First-principles data

rev-vdW-DF2 predicts that SiPh(OMe)3 adsorbed on bare W(110) (coverage 0.67 per nm², intact) has a shortest bond from adsorbate C to surface W of 2.20 Å.